Relaxed structures from a DFT study of Be on Ga's site next to Mg on Ga's site in Ga2O3 (C2/m)

They can include metastable forms and reference structures, such as a clean host or a free molecule. Learned potentials proposed many of the starting structures, and made any amorphous part.

A periodic cell (BeGa66MgO102, charge -2), relaxed in DD-r2SCAN (26.5% exact exchange):
170
Lattice="-3.3153 -4.5262 -11.2031 -1.3831 -12.0698 5.6015 -10.7797 6.0349 -5.6015" pbc="T T T"
Ga -13.414 1.506 -15.157
O -12.944 -4.531 -13.384
O -12.958 -1.51 -13.394
O -12.967 1.5 -13.396
Ga -10.093 -2.996 -12.842
Ga -10.094 0.047 -12.848
O -9.104 -4.509 -12.568
O -9.11 -1.477 -12.575
Ga -13.278 -6.037 -12.218
Ga -13.279 -3.023 -12.229
Ga -13.31 -0.004 -12.241
O -5.334 -4.525 -11.573
O -11.423 -2.998 -11.565
O -11.43 0.01 -11.567
O -11.417 -6.031 -11.529
O -7.374 -3.008 -10.851
O -13.452 -7.539 -10.828
O -7.377 -6.035 -10.848
O -13.448 -4.535 -10.83
O -13.467 -1.507 -10.845
Ga -11.587 -10.544 -10.16
Ga -5.512 -6.039 -10.164
Ga -5.507 -3.014 -10.166
Ga -11.585 -1.525 -10.168
Ga -11.59 1.511 -10.171
Ga -11.599 -7.501 -10.064
Ga -11.587 -4.578 -10.049
O -9.689 -7.549 -9.867
O -9.674 -4.526 -9.855
O -9.693 -1.51 -9.864
O -3.611 -6.04 -9.85
O -9.694 1.498 -9.835
Ga -8.707 -9.044 -9.547
Ga -8.706 -6.042 -9.52
Ga -8.699 -3.015 -9.539
Ga -8.71 -0.011 -9.546
O -11.919 -12.062 -9.014
O -11.931 -9.054 -8.999
O -5.812 -7.564 -9.026
O -5.826 -4.525 -9.021
O -11.935 -3.015 -9.011
O -5.818 -1.496 -9.019
O -11.925 -0.009 -9.017
O -11.925 3.024 -9.032
O -11.889 -6.048 -8.89
O -8.265 -12.053 -7.785
O -8.278 -9.042 -7.782
O -8.128 -6.105 -7.831
O -8.205 -2.967 -7.821
O -8.266 -0.003 -7.784
Ga -5.387 -10.568 -7.25
Be -11.393 -6.02 -7.286
Ga -11.464 -0.052 -7.254
Ga -11.477 3 -7.273
Ga -11.457 -8.937 -7.237
Ga -5.416 -7.552 -7.249
Ga -5.437 -4.532 -7.235
Ga -11.45 -3.146 -7.245
Ga -5.376 -1.501 -7.247
O -4.402 -12.077 -6.964
O -10.508 -10.504 -6.962
O -4.402 -9.058 -6.968
O -10.541 -7.403 -6.989
O -4.424 -6.042 -6.975
O -10.595 -4.686 -7.008
O -4.417 -3.028 -6.974
O -10.502 -1.571 -6.967
O -10.5 1.484 -6.969
O -10.496 4.511 -6.961
Ga -8.658 -7.483 -6.66
Ga -8.597 -13.569 -6.639
Ga -8.612 -10.536 -6.632
Mg -8.647 -4.554 -6.643
Ga -2.524 -3.022 -6.641
Ga -8.592 -1.55 -6.646
Ga -8.597 1.495 -6.63
O -6.718 -13.572 -5.973
O -6.722 -10.565 -5.965
O -12.808 -9.059 -5.968
O -12.758 -6.048 -6.004
O -6.699 -1.482 -5.954
O -6.709 1.512 -5.962
O -6.716 -7.573 -5.948
O -6.673 -4.523 -5.893
O -2.679 -1.52 -5.256
O -8.764 -12.067 -5.237
O -8.771 -9.068 -5.238
O -8.738 -6.107 -5.205
O -2.691 -4.532 -5.243
O -8.748 -2.949 -5.209
O -8.754 0.014 -5.237
O -8.76 3.015 -5.238
Ga -6.885 -12.059 -4.57
Ga -6.894 -9.034 -4.575
Ga -12.944 -7.518 -4.632
Ga -6.901 -6.023 -4.576
Ga -6.896 -3.029 -4.571
Ga -6.875 -0.006 -4.561
Ga -6.88 3.02 -4.563
O -4.994 -15.089 -4.255
O -4.989 -12.065 -4.252
O -4.99 -9.052 -4.243
O -11.074 -7.562 -4.218
O -4.994 -6.038 -4.219
O -11.05 -4.517 -4.215
O -4.989 -3.004 -4.221
O -11.073 -1.504 -4.22
O -4.976 0.011 -4.236
O -11.064 1.499 -4.241
Ga -4.016 -13.579 -3.961
Ga -4.008 -10.557 -3.957
Ga -10.086 -6.047 -3.98
Ga -4.022 -4.521 -3.952
Ga -3.993 -1.502 -3.959
Ga -10.094 3.014 -3.953
Ga -10.089 -9.064 -3.947
Ga -4.012 -7.543 -3.948
Ga -10.066 -3.008 -3.945
Ga -10.075 -0.006 -3.947
O -7.215 -10.554 -3.41
O -7.211 -7.547 -3.398
O -7.239 -4.523 -3.386
O -7.208 -1.499 -3.394
O -7.217 1.515 -3.41
O -3.576 -13.603 -2.205
O -3.566 -10.542 -2.202
O -9.644 -9.065 -2.181
O -3.563 -7.539 -2.184
O -9.654 -6.044 -2.194
O -3.559 -4.522 -2.188
O -9.631 -3.012 -2.173
O -3.552 -1.5 -2.191
O -3.557 1.519 -2.191
Ga -6.751 -10.568 -1.646
Ga -6.77 -7.541 -1.643
Ga -6.783 -4.519 -1.631
Ga -6.779 -1.497 -1.624
O -5.754 -12.069 -1.371
O -5.786 -9.048 -1.351
O -11.867 -4.533 -1.356
O -5.789 -3.011 -1.359
O -5.79 -6.029 -1.347
Ga -3.806 -12.074 -1.069
Ga -3.887 -9.054 -1.033
Ga -9.98 -7.546 -1.042
Ga -3.895 -6.031 -1.034
Ga -9.965 -4.53 -1.038
Ga -3.897 -3.009 -1.036
Ga -3.896 0.006 -1.036
O -2.022 -9.045 -0.358
O -8.105 -7.547 -0.357
O -2.018 -6.041 -0.36
O -2.02 -3.025 -0.37
O -8.112 -4.543 -0.35
O -4.05 -10.555 0.346
O -4.061 -7.538 0.365
O -10.149 -6.041 0.364
O -4.058 -4.529 0.364
Ga -2.143 -10.598 0.964
Ga -2.181 -7.565 1.035
Ga -2.179 -4.54 1.029
O -6.365 -9.05 1.366
O -6.373 -6.031 1.365
Ga -5.364 -10.556 1.639
Ga -5.389 -7.536 1.653
O -2.521 -12.071 2.173
O -2.521 -9.075 2.176
O -2.527 -6.045 2.19
Ga -2.073 -12.077 3.933
Ga -2.071 -9.063 3.935

A periodic cell (BeGa66MgO102), relaxed in r2SCAN:
170
Lattice="-3.3555 -4.5596 -11.2827 -1.3864 -12.1589 5.6413 -10.8701 6.0794 -5.6413" pbc="T T T"
Ga -13.528 1.525 -15.267
O -13.048 -1.509 -13.5
O -13.052 1.533 -13.498
O -13.048 -4.571 -13.446
Ga -10.172 -3.026 -12.967
Ga -10.184 0.024 -12.946
O -9.197 -4.554 -12.664
O -9.193 -1.503 -12.672
Ga -13.421 -6.074 -12.277
Ga -13.404 -3.012 -12.341
Ga -13.419 0.015 -12.343
O -11.519 -3.024 -11.67
O -11.529 0.019 -11.651
O -5.393 -4.555 -11.633
O -11.489 -6.09 -11.526
O -13.517 -7.555 -10.854
O -7.457 -6.077 -10.923
O -7.439 -3.022 -10.935
O -13.581 -1.507 -10.944
O -13.524 -4.604 -10.846
Ga -11.606 -7.756 -10.411
Ga -11.632 -4.448 -10.253
Ga -11.685 -1.447 -10.264
Ga -11.691 -10.684 -10.231
Ga -5.568 -6.076 -10.22
Ga -5.559 -3.031 -10.231
Ga -11.693 1.55 -10.237
O -9.748 -4.518 -9.956
O -9.806 -7.595 -9.898
O -3.648 -6.073 -9.913
O -9.785 -1.492 -9.945
O -9.785 1.526 -9.906
Ga -8.786 -9.117 -9.611
Ga -8.8 -6.064 -9.609
Ga -8.767 -2.994 -9.624
Ga -8.787 0.012 -9.614
O -12.045 -12.175 -9.078
O -12.011 -9.106 -9.108
O -5.887 -7.609 -9.077
O -5.895 -4.547 -9.072
O -12.076 -2.943 -9.139
O -5.899 -1.508 -9.078
O -12.05 0.033 -9.074
O -12.054 3.054 -9.072
O -11.73 -5.546 -8.491
O -8.279 -6.146 -7.892
O -8.345 -3.003 -7.873
O -8.327 -12.145 -7.843
O -8.372 -9.105 -7.835
O -8.352 -0.013 -7.835
O -10.944 -4.81 -7.414
Ga -11.714 -3.046 -7.369
Ga -5.441 -13.675 -7.3
Ga -5.442 -10.636 -7.293
Ga -11.573 -9.052 -7.31
Ga -5.453 -7.6 -7.296
Ga -5.428 -4.551 -7.292
Ga -5.44 -1.51 -7.298
Ga -11.57 -0.02 -7.301
Ga -11.577 3.031 -7.303
O -4.448 -12.156 -6.988
O -10.601 -10.603 -7.031
O -4.438 -9.122 -7.004
O -10.688 -7.496 -6.966
Be -11.646 -6.251 -6.977
O -4.444 -6.083 -7.031
O -4.43 -3.023 -7.033
O -10.635 -1.587 -7.02
O -10.589 1.507 -7.006
O -10.583 4.551 -7
Ga -8.668 -13.669 -6.689
Ga -8.689 -10.622 -6.679
Ga -8.747 -7.556 -6.707
Mg -8.587 -4.589 -6.704
Ga -2.532 -3.028 -6.684
Ga -8.696 -1.56 -6.691
Ga -8.676 1.502 -6.681
O -6.776 -13.668 -6.003
O -6.784 -10.632 -6.001
O -12.915 -9.123 -6
O -6.78 -7.613 -5.998
O -12.867 -6.117 -5.972
O -6.697 -4.558 -5.956
O -6.774 -1.516 -5.994
O -6.78 1.509 -6.004
O -8.839 -12.148 -5.281
O -8.85 -9.12 -5.286
O -8.835 -6.12 -5.29
O -2.715 -4.554 -5.288
O -8.842 -3.01 -5.278
O -2.708 -1.514 -5.281
O -8.844 -0.008 -5.276
O -8.836 3.036 -5.286
Ga -6.947 -12.148 -4.597
Ga -6.953 -9.104 -4.61
Ga -13.07 -7.585 -4.593
Ga -6.944 -6.083 -4.633
Ga -6.95 -3.054 -4.62
Ga -6.95 -0.022 -4.598
Ga -6.946 3.02 -4.604
O -11.112 -4.552 -4.377
O -5.024 -15.187 -4.284
O -5.029 -12.154 -4.267
O -5.028 -9.116 -4.265
O -5.039 -0.002 -4.262
O -11.172 -7.608 -4.222
O -5.028 -6.089 -4.244
O -5.038 -3.035 -4.24
O -11.163 -1.514 -4.233
O -11.155 1.511 -4.247
Ga -4.046 -13.673 -3.961
Ga -4.051 -10.631 -3.954
Ga -10.169 -9.121 -3.976
Ga -4.029 -7.6 -3.972
Ga -10.155 -6.095 -4.008
Ga -4.047 -4.559 -3.98
Ga -10.145 -3.026 -3.97
Ga -4.041 -1.519 -3.975
Ga -10.157 -0.003 -3.951
Ga -10.175 3.043 -3.986
O -7.32 -4.57 -3.45
O -7.292 -10.632 -3.439
O -7.297 -7.597 -3.439
O -7.307 -1.531 -3.415
O -7.306 1.509 -3.446
O -3.527 -13.663 -2.208
O -3.581 -10.625 -2.186
O -9.703 -9.138 -2.201
O -3.556 -7.611 -2.194
O -9.721 -6.097 -2.223
O -3.59 -4.557 -2.197
O -9.716 -3.035 -2.171
O -3.578 -1.515 -2.198
O -3.58 1.525 -2.204
Ga -6.825 -10.649 -1.665
Ga -6.836 -7.605 -1.673
Ga -6.785 -4.58 -1.717
Ga -6.826 -1.517 -1.648
O -5.815 -12.157 -1.378
O -5.846 -9.121 -1.366
O -5.825 -6.098 -1.372
O -11.958 -4.558 -1.375
O -5.85 -3.044 -1.346
Ga -10.06 -7.62 -1.059
Ga -10.062 -4.597 -1.086
Ga -3.883 -12.156 -1.035
Ga -3.953 -9.12 -1.02
Ga -3.917 -6.083 -1.043
Ga -3.923 -3.034 -1.038
Ga -3.925 0.005 -1.04
O -8.171 -7.606 -0.363
O -8.156 -4.607 -0.427
O -2.039 -3.044 -0.353
O -2.052 -9.128 -0.343
O -2.037 -6.083 -0.348
O -4.084 -10.645 0.369
O -4.092 -7.604 0.371
O -10.215 -6.068 0.352
O -4.097 -4.558 0.37
Ga -2.182 -10.659 1.04
Ga -2.198 -7.599 1.063
Ga -2.197 -4.562 1.052
O -6.423 -9.123 1.374
O -6.427 -6.078 1.362
Ga -5.428 -10.645 1.664
Ga -5.436 -7.599 1.667
O -2.544 -12.147 2.223
O -2.527 -9.13 2.207
O -2.559 -6.079 2.218
Ga -2.087 -12.165 3.992

A periodic cell (BeGa66MgO102, charge -1, net moment 1 μB), relaxed in r2SCAN:
170
Lattice="-3.3555 -4.5596 -11.2827 -1.3864 -12.1589 5.6413 -10.8701 6.0794 -5.6413" pbc="T T T"
Ga -13.534 1.517 -15.264
O -13.053 -4.568 -13.475
O -13.056 -1.526 -13.487
O -13.068 1.512 -13.494
Ga -10.19 -3.026 -12.937
Ga -10.189 0.034 -12.947
O -9.198 -1.498 -12.668
O -9.196 -4.548 -12.636
Ga -13.406 -6.082 -12.306
Ga -13.401 -3.045 -12.319
Ga -13.42 -0.004 -12.332
O -5.387 -4.556 -11.653
O -11.52 -6.077 -11.599
O -11.524 -3.038 -11.634
O -11.529 0.004 -11.647
O -13.564 -7.581 -10.897
O -7.448 -6.075 -10.926
O -13.569 -4.574 -10.9
O -7.447 -3.035 -10.931
O -13.578 -1.527 -10.92
Ga -11.688 -10.624 -10.236
Ga -5.563 -6.082 -10.233
Ga -11.694 -4.602 -10.158
Ga -5.562 -3.038 -10.237
Ga -11.684 -1.525 -10.249
Ga -11.694 1.522 -10.238
Ga -11.693 -7.56 -10.136
O -9.778 -7.603 -9.936
O -3.649 -6.084 -9.914
O -9.777 -4.558 -9.863
O -9.783 -1.519 -9.932
O -9.784 1.51 -9.903
Ga -8.788 -9.114 -9.617
Ga -8.781 -6.09 -9.596
Ga -8.776 -3.03 -9.61
Ga -8.791 -0.008 -9.614
O -12.034 -12.152 -9.083
O -12.04 -9.119 -9.065
O -5.89 -7.612 -9.084
O -5.892 -4.558 -9.078
O -12.041 -3.044 -9.077
O -5.892 -1.513 -9.082
O -12.038 -0.01 -9.079
O -12.039 3.049 -9.094
O -11.974 -6.068 -8.916
O -8.252 -6.135 -7.875
O -8.312 -2.999 -7.867
O -8.325 -12.149 -7.844
O -8.358 -9.106 -7.839
O -8.337 -0.003 -7.839
Ga -5.442 -10.642 -7.3
Ga -11.552 -9.032 -7.291
Ga -5.462 -7.607 -7.299
Be -11.604 -6.157 -7.283
Ga -5.454 -4.563 -7.288
Ga -11.608 -3.094 -7.31
Ga -5.427 -1.512 -7.302
Ga -11.566 -0.032 -7.305
Ga -11.577 3.029 -7.322
O -4.449 -12.164 -7.012
O -10.595 -10.599 -7.014
O -4.444 -9.125 -7.016
O -10.662 -7.467 -7.025
O -4.453 -6.091 -7.026
O -10.733 -4.734 -7.022
O -4.445 -3.041 -7.029
O -10.601 -1.573 -7.013
O -10.59 1.504 -7.016
O -10.586 4.55 -7.014
Ga -8.674 -13.672 -6.691
Ga -8.685 -10.62 -6.685
Ga -8.748 -7.55 -6.706
Mg -8.643 -4.579 -6.668
Ga -2.541 -3.044 -6.694
Ga -8.665 -1.552 -6.692
Ga -8.673 1.509 -6.679
O -12.849 -6.096 -6.078
O -6.779 -13.676 -6.013
O -6.786 -10.639 -6.005
O -12.913 -9.128 -6.006
O -6.78 -7.62 -5.994
O -6.759 -1.501 -5.995
O -6.773 1.52 -6.001
O -6.71 -4.556 -5.939
O -8.841 -12.159 -5.28
O -8.851 -9.127 -5.284
O -8.813 -6.136 -5.26
O -2.714 -4.565 -5.285
O -8.817 -2.983 -5.26
O -2.695 -1.514 -5.297
O -8.833 0.007 -5.278
O -8.836 3.038 -5.279
Ga -13.044 -7.585 -4.658
Ga -6.953 -12.15 -4.6
Ga -6.958 -9.1 -4.61
Ga -6.947 -6.072 -4.61
Ga -6.94 -3.049 -4.599
Ga -6.938 -0.008 -4.593
Ga -6.944 3.04 -4.596
O -11.101 -4.551 -4.418
O -5.035 -15.202 -4.295
O -5.042 -12.155 -4.278
O -5.04 -9.116 -4.27
O -5.022 -3.026 -4.251
O -11.163 -1.515 -4.253
O -5.024 0.004 -4.263
O -11.159 1.512 -4.263
O -11.161 -7.617 -4.249
O -5.031 -6.084 -4.246
Ga -4.06 -13.679 -3.987
Ga -4.057 -10.635 -3.981
Ga -10.171 -9.134 -3.973
Ga -4.044 -7.601 -3.973
Ga -10.153 -6.102 -4.008
Ga -4.05 -4.557 -3.978
Ga -10.137 -3.019 -3.98
Ga -4.022 -1.512 -3.985
Ga -10.16 -0.002 -3.97
Ga -10.174 3.037 -3.976
O -7.296 -10.631 -3.439
O -7.29 -7.598 -3.43
O -7.305 -4.558 -3.418
O -7.281 -1.515 -3.417
O -7.289 1.521 -3.434
O -3.586 -13.697 -2.225
O -3.586 -10.619 -2.216
O -9.71 -9.129 -2.198
O -3.574 -7.601 -2.198
O -9.733 -6.077 -2.219
O -3.573 -4.557 -2.202
O -9.714 -3.041 -2.196
O -3.566 -1.51 -2.206
O -3.576 1.526 -2.21
Ga -6.82 -10.646 -1.665
Ga -6.831 -7.594 -1.663
Ga -6.833 -4.556 -1.651
Ga -6.831 -1.514 -1.638
O -5.807 -12.154 -1.385
O -5.843 -9.116 -1.368
O -5.834 -6.077 -1.363
O -11.951 -4.562 -1.399
O -5.833 -3.036 -1.372
Ga -3.857 -12.163 -1.079
Ga -10.061 -7.601 -1.053
Ga -3.941 -9.119 -1.043
Ga -3.925 -6.076 -1.045
Ga -10.04 -4.563 -1.039
Ga -3.925 -3.033 -1.047
Ga -3.925 0.005 -1.046
O -2.046 -9.121 -0.361
O -8.173 -7.597 -0.364
O -2.035 -6.088 -0.356
O -8.173 -4.569 -0.354
O -2.037 -3.044 -0.364
O -4.082 -10.641 0.347
O -4.091 -7.604 0.367
O -10.226 -6.079 0.357
O -4.09 -4.563 0.363
Ga -2.181 -10.671 0.975
Ga -2.199 -4.566 1.044
Ga -2.2 -7.607 1.052
O -6.417 -9.119 1.371
O -6.422 -6.078 1.372
Ga -5.416 -10.637 1.653
Ga -5.433 -7.595 1.665
O -2.511 -12.153 2.176
O -2.518 -9.148 2.185
O -2.558 -6.085 2.21
Ga -2.082 -12.164 3.961
Ga -2.086 -9.126 3.966

A periodic cell (BeGa66MgO102, charge -2), relaxed in r2SCAN:
170
Lattice="-3.3555 -4.5596 -11.2827 -1.3864 -12.1589 5.6413 -10.8701 6.0794 -5.6413" pbc="T T T"
Ga -13.537 1.517 -15.262
O -13.052 -4.565 -13.479
O -13.066 -1.522 -13.489
O -13.075 1.511 -13.49
Ga -10.188 -3.019 -12.935
Ga -10.189 0.047 -12.941
O -9.191 -4.542 -12.661
O -9.197 -1.488 -12.667
Ga -13.397 -6.081 -12.305
Ga -13.398 -3.046 -12.317
Ga -13.429 -0.004 -12.329
O -5.389 -4.558 -11.653
O -11.52 -6.076 -11.608
O -11.526 -3.023 -11.643
O -11.532 0.01 -11.646
O -13.571 -7.594 -10.907
O -7.448 -6.08 -10.927
O -13.567 -4.568 -10.909
O -7.445 -3.031 -10.931
O -13.585 -1.518 -10.924
Ga -11.689 -10.621 -10.231
Ga -5.567 -6.083 -10.235
Ga -5.562 -3.037 -10.237
Ga -11.687 -1.537 -10.238
Ga -11.693 1.522 -10.241
Ga -11.702 -7.555 -10.133
Ga -11.689 -4.613 -10.118
O -9.776 -7.605 -9.937
O -3.651 -6.085 -9.917
O -9.759 -4.56 -9.925
O -9.78 -1.52 -9.932
O -9.782 1.51 -9.903
Ga -8.787 -9.111 -9.613
Ga -8.785 -6.088 -9.584
Ga -8.778 -3.036 -9.603
Ga -8.79 -0.01 -9.612
O -12.031 -12.151 -9.079
O -12.042 -9.12 -9.062
O -5.878 -7.619 -9.091
O -5.892 -4.558 -9.084
O -12.047 -3.037 -9.075
O -5.884 -1.507 -9.083
O -12.037 -0.009 -9.081
O -12.037 3.047 -9.098
O -11.996 -6.092 -8.948
O -8.198 -6.146 -7.882
O -8.274 -2.993 -7.873
O -8.329 -12.144 -7.84
O -8.345 -9.109 -7.837
O -8.331 -0.003 -7.839
Ga -5.438 -10.646 -7.304
Ga -11.551 -9.003 -7.29
Ga -5.468 -7.607 -7.302
Be -11.495 -6.063 -7.336
Ga -5.488 -4.565 -7.287
Ga -11.545 -3.17 -7.298
Ga -5.427 -1.512 -7.301
Ga -11.561 -0.053 -7.308
Ga -11.575 3.022 -7.327
O -10.687 -4.723 -7.058
O -4.445 -12.167 -7.015
O -10.597 -10.583 -7.013
O -4.445 -9.125 -7.02
O -10.636 -7.452 -7.04
O -4.467 -6.086 -7.027
O -4.46 -3.05 -7.026
O -10.592 -1.582 -7.019
O -10.59 1.495 -7.02
O -10.586 4.545 -7.013
Ga -8.673 -13.67 -6.687
Ga -8.687 -10.615 -6.681
Ga -8.738 -7.539 -6.71
Mg -8.726 -4.587 -6.689
Ga -2.552 -3.045 -6.69
Ga -8.668 -1.561 -6.696
Ga -8.672 1.506 -6.679
O -12.858 -6.092 -6.053
O -6.777 -13.673 -6.013
O -6.781 -10.642 -6.005
O -12.913 -9.125 -6.009
O -6.777 -7.627 -5.989
O -6.759 -1.496 -5.994
O -6.768 1.523 -6.002
O -6.736 -4.557 -5.936
O -8.839 -12.156 -5.277
O -8.847 -9.133 -5.279
O -2.719 -4.566 -5.283
O -8.824 -2.976 -5.251
O -2.706 -1.53 -5.296
O -8.829 0.013 -5.278
O -8.835 3.038 -5.278
O -8.814 -6.146 -5.246
Ga -13.048 -7.573 -4.665
Ga -6.945 -12.148 -4.602
Ga -6.954 -9.101 -4.607
Ga -6.961 -6.068 -4.609
Ga -6.955 -3.051 -4.603
Ga -6.934 -0.006 -4.593
Ga -6.938 3.042 -4.595
O -5.038 -15.201 -4.282
O -5.034 -12.154 -4.28
O -5.035 -9.118 -4.271
O -5.019 0.01 -4.266
O -11.155 1.51 -4.269
O -11.164 -7.617 -4.245
O -5.038 -6.082 -4.247
O -11.14 -4.551 -4.242
O -5.032 -3.026 -4.25
O -11.163 -1.516 -4.248
Ga -4.054 -13.679 -3.986
Ga -4.045 -10.635 -3.983
Ga -10.172 -9.131 -3.973
Ga -4.048 -7.598 -3.974
Ga -10.166 -6.091 -4.004
Ga -4.059 -4.555 -3.978
Ga -10.147 -3.029 -3.971
Ga -4.028 -1.513 -3.985
Ga -10.158 -0.006 -3.973
Ga -10.176 3.036 -3.978
O -7.286 -10.632 -3.435
O -7.281 -7.602 -3.424
O -7.309 -4.557 -3.412
O -7.277 -1.511 -3.419
O -7.287 1.526 -3.435
O -3.597 -13.703 -2.221
O -3.586 -10.62 -2.218
O -9.712 -9.131 -2.196
O -3.585 -7.594 -2.2
O -9.722 -6.088 -2.207
O -3.58 -4.555 -2.203
O -9.698 -3.034 -2.187
O -3.573 -1.512 -2.206
O -3.578 1.529 -2.207
Ga -6.806 -10.646 -1.66
Ga -6.825 -7.596 -1.657
Ga -6.839 -4.553 -1.646
Ga -6.834 -1.508 -1.638
O -5.8 -12.158 -1.383
O -5.832 -9.115 -1.363
O -5.838 -6.073 -1.359
O -11.961 -4.567 -1.367
O -5.836 -3.033 -1.372
Ga -3.837 -12.162 -1.076
Ga -3.918 -9.121 -1.042
Ga -10.059 -7.602 -1.05
Ga -3.927 -6.076 -1.043
Ga -10.043 -4.563 -1.045
Ga -3.929 -3.031 -1.044
Ga -3.928 0.005 -1.043
O -2.037 -9.112 -0.359
O -8.167 -7.603 -0.357
O -2.034 -6.086 -0.36
O -2.035 -3.047 -0.37
O -8.175 -4.574 -0.348
O -4.081 -10.634 0.346
O -4.093 -7.594 0.365
O -10.227 -6.085 0.365
O -4.09 -4.563 0.364
Ga -2.156 -10.676 0.971
Ga -2.196 -7.62 1.044
Ga -2.194 -4.573 1.038
O -6.412 -9.118 1.377
O -6.421 -6.077 1.376
Ga -5.402 -10.635 1.653
Ga -5.428 -7.593 1.667
O -2.545 -12.16 2.186
O -2.546 -9.142 2.19
O -2.553 -6.089 2.205
Ga -2.084 -12.166 3.957
Ga -2.082 -9.13 3.96
